r2SCAN-D4//PBE0-D3(BJ) run on the gas-phase reaction GaH2(OiPr) → GaH3 + Me2CO (remark: not checked against measurements) finished: reaction enthalpy at 298 K = 115.9 kJ/mol